At the r²SCAN level, Ho2CuGe6 (space group Amm2) shows an interband ε2 (3 eV) of 16 and an interband ε2 (5 eV) of 8.6.
At the r²SCAN level, YSc<sub>4</sub>Mg (space group P4/mmm, tetragonal) shows an interband ε2 (0.5 eV) of 53, an interband ε2 (0.75 eV) of 34, an interband ε2 (1 eV) of 28, an interband ε2 (1.25 eV) of 24, an interband ε2 (1.5 eV) of 19 and an interband ε2 (2 eV) of 16.
At the r²SCAN level, YCoB<sub>4</sub> (space group I4/mmm, tetragonal) shows an interband ε2 (0.5 eV) of 32, an interband ε2 (0.75 eV) of 17, an interband ε2 (1 eV) of 20, an interband ε2 (1.25 eV) of 23, an interband ε2 (1.5 eV) of 20 and an interband ε2 (2 eV) of 25.
At the r²SCAN level, Rh<sub>4</sub>Pb<sub>5</sub> (space group Fmmm, orthorhombic) shows an interband ε2 (0.5 eV) of 72, an interband ε2 (0.75 eV) of 50, an interband ε2 (1 eV) of 38, an interband ε2 (1.25 eV) of 41, an interband ε2 (1.5 eV) of 36 and an interband ε2 (2 eV) of 21.
According to r²SCAN, W<sub>5</sub>Mo<sub>7</sub> (space group C2/m, monoclinic) has an interband ε2 (3 eV) of 25 and an interband ε2 (5 eV) of 26.
At the r²SCAN level, Y6Pt13Al4 (space group Im-3m) shows an interband ε2 (0.5 eV) of 60, an interband ε2 (0.75 eV) of 37, an interband ε2 (1 eV) of 32, an interband ε2 (1.25 eV) of 41, an interband ε2 (1.5 eV) of 32 and an interband ε2 (2 eV) of 13.
According to r²SCAN, Sc<sub>2</sub>Pd<sub>6</sub>B (space group P4/mmm, tetragonal) has an interband ε2 (0.5 eV) of 26, an interband ε2 (0.75 eV) of 18, an interband ε2 (1 eV) of 16, an interband ε2 (1.25 eV) of 22, an interband ε2 (1.5 eV) of 39 and an interband ε2 (2 eV) of 34.
At the r²SCAN level, TaZn<sub>3</sub>Ga<sub>3</sub> (space group R-3m, rhombohedral) shows an interband ε2 (0.5 eV) of 37, an interband ε2 (0.75 eV) of 34, an interband ε2 (1 eV) of 18, an interband ε2 (1.25 eV) of 11, an interband ε2 (1.5 eV) of 11 and an interband ε2 (2 eV) of 12.
At the r²SCAN level, K<sub>3</sub>ScZr<sub>2</sub>S<sub>6</sub> (space group C2/m, monoclinic) shows an interband ε2 (0.5 eV) of 0.29, an interband ε2 (0.75 eV) of 0.05, an interband ε2 (1 eV) of 0.17, an interband ε2 (1.25 eV) of 0.56, an interband ε2 (1.5 eV) of 0.50 and an interband ε2 (2 eV) of 0.44.
At the r²SCAN level, Ru<sub>3</sub>B (space group Cmcm, orthorhombic) shows an interband ε2 (3 eV) of 23 and an interband ε2 (5 eV) of 9.7.
At the r²SCAN level, Ga2Sn (space group P63/mmc) shows an interband ε2 (0.5 eV) of 224, an interband ε2 (0.75 eV) of 136, an interband ε2 (1 eV) of 94, an interband ε2 (1.25 eV) of 63, an interband ε2 (1.5 eV) of 40 and an interband ε2 (2 eV) of 15.
At the r²SCAN level, SrAg4Zn2 (space group I4/mmm) shows an interband ε2 (0.5 eV) of 72, an interband ε2 (0.75 eV) of 52, an interband ε2 (1 eV) of 38, an interband ε2 (1.25 eV) of 27, an interband ε2 (1.5 eV) of 28 and an interband ε2 (2 eV) of 13.
At the r²SCAN level, Sc<sub>2</sub>HfZn<sub>2</sub> (space group Cmcm, orthorhombic) shows an interband ε2 (3 eV) of 13 and an interband ε2 (5 eV) of 6.8.
At the r²SCAN level, YMgPd2Ga2 (space group P-3m1) shows an interband ε2 (0.5 eV) of 40, an interband ε2 (0.75 eV) of 40, an interband ε2 (1 eV) of 33, an interband ε2 (1.25 eV) of 22, an interband ε2 (1.5 eV) of 15 and an interband ε2 (2 eV) of 8.4.
At the r²SCAN level, Ho<sub>4</sub>Ni<sub>2</sub>InGe<sub>4</sub> (space group C2/m, monoclinic) shows an interband ε2 (0.5 eV) of 34, an interband ε2 (0.75 eV) of 23, an interband ε2 (1 eV) of 25, an interband ε2 (1.25 eV) of 25, an interband ε2 (1.5 eV) of 22 and an interband ε2 (2 eV) of 21.
According to r²SCAN, ScRhAu (space group P6<sub>3</sub>/mmc, hexagonal) has an interband ε2 (3 eV) of 17 and an interband ε2 (5 eV) of 8.8.
At the r²SCAN level, InTaSe<sub>2</sub> (space group P-6m2, hexagonal) shows an interband ε2 (3 eV) of 8.7 and an interband ε2 (5 eV) of 11.
According to r²SCAN, Mo<sub>2</sub>CuGa<sub>5</sub> (space group Cmmm, orthorhombic) has an interband ε2 (0.5 eV) of 6.3, an interband ε2 (0.75 eV) of 9.9, an interband ε2 (1 eV) of 10, an interband ε2 (1.25 eV) of 11, an interband ε2 (1.5 eV) of 12 and an interband ε2 (2 eV) of 20.
At the r²SCAN level, BaNi<sub>2</sub>InSn (space group P4/nmm, tetragonal) shows an interband ε2 (0.5 eV) of 66, an interband ε2 (0.75 eV) of 41, an interband ε2 (1 eV) of 26, an interband ε2 (1.25 eV) of 20, an interband ε2 (1.5 eV) of 16 and an interband ε2 (2 eV) of 13.
At the r²SCAN+rVV10 level, ordered La<sub>3</sub>AsSe<sub>1.5</sub>S<sub>0.5</sub> (space group C2/m, monoclinic) shows an interband ε2 (3 eV) of 4.1 and an interband ε2 (5 eV) of 7.0.
At the r²SCAN level, Y<sub>2</sub>Pd<sub>2</sub>Pt<sub>4</sub>Si (space group I4/mmm, tetragonal) shows an interband ε2 (0.5 eV) of 68, an interband ε2 (0.75 eV) of 38, an interband ε2 (1 eV) of 26, an interband ε2 (1.25 eV) of 17, an interband ε2 (1.5 eV) of 22 and an interband ε2 (2 eV) of 22.
According to r²SCAN, PdPtAuIn (space group Pmmm, orthorhombic) has an interband ε2 (0.5 eV) of 22, an interband ε2 (0.75 eV) of 35, an interband ε2 (1 eV) of 60, an interband ε2 (1.25 eV) of 52, an interband ε2 (1.5 eV) of 39 and an interband ε2 (2 eV) of 24.
According to r²SCAN, Cu2Au3Ga (space group Cmmm) has an interband ε2 (3 eV) of 9.0 and an interband ε2 (5 eV) of 5.4.
At the r²SCAN level, Pt6Cu5Sn (space group Immm) shows an interband ε2 (3 eV) of 13 and an interband ε2 (5 eV) of 5.8.
According to r²SCAN, Ba<sub>2</sub>PdGe<sub>6</sub> (space group P-3m1, trigonal) has an interband ε2 (3 eV) of 14 and an interband ε2 (5 eV) of 8.6.
At the r²SCAN+rVV10 level, Ba<sub>2</sub>Pt<sub>2</sub>Sb (space group C2/c, monoclinic) shows an interband ε2 (0.5 eV) of 25, an interband ε2 (0.75 eV) of 8.8, an interband ε2 (1 eV) of 13, an interband ε2 (1.25 eV) of 20, an interband ε2 (1.5 eV) of 19 and an interband ε2 (2 eV) of 16.
At the r²SCAN+rVV10 level, La6Si2AsTe3 (space group C2/m) shows an interband ε2 (0.5 eV) of 0.37, an interband ε2 (0.75 eV) of 1.2, an interband ε2 (1 eV) of 6.4, an interband ε2 (1.25 eV) of 9.1, an interband ε2 (1.5 eV) of 8.8 and an interband ε2 (2 eV) of 5.8.
According to r²SCAN, CaAg<sub>6</sub>Ge<sub>2</sub> (space group P4/mmm, tetragonal) has an interband ε2 (3 eV) of 6.6 and an interband ε2 (5 eV) of 4.9.
According to r²SCAN, Ti<sub>4</sub>InSn (space group C2/m, monoclinic) has an interband ε2 (3 eV) of 17 and an interband ε2 (5 eV) of 10.
At the r²SCAN level, CuSn<sub>4</sub>S<sub>8</sub> (space group F-43m, cubic) shows an interband ε2 (0.5 eV) of 0.74, an interband ε2 (0.75 eV) of 0.71, an interband ε2 (1 eV) of 0.04, an interband ε2 (1.25 eV) of 0.01, an interband ε2 (1.5 eV) of 0.85 and an interband ε2 (2 eV) of 2.5.
At the r²SCAN level, HfNbMn2 (space group P4/mmm) shows an interband ε2 (3 eV) of 15 and an interband ε2 (5 eV) of 9.1.
At the r²SCAN level, LaCuAl<sub>2</sub> (space group Cmcm, orthorhombic) shows an interband ε2 (3 eV) of 12 and an interband ε2 (5 eV) of 8.9.